DFT results

Q: What does GGA-PBEsol give for As<sub>2</sub>Cd<sub>2</sub>GeP<sub>2</sub>Si (space group P1)?
A: The energy of mixing from CdSiPAs and CdGePAs in the Cc structure is -0.175 meV/atom.